Computed values

first transition state in the aqueous cleavage of the In-O bond of In(OH)2(H2O)-OZn(OH)(H2O)2 (a cluster model of an oxide of In, Ga, Zn or Sn, such as IGZO or ITO) by H3PO4, 3 further explicit waters, etchant at 1 mol/L, a path on which the metal first binds the new group; at this point: In-O forms; B3LYP-D4/C-PCM; attack angle relative to the bond to the leaving group: 80 °